DFT results

Calculations on RuTa4 (01-12) (R-3m) with r²SCAN yield a workfunction of 3.72 eV.
Calculations on Cr6O11 (103) (P-1) with r²SCAN yield a γ_surf of 1.23 J m⁻².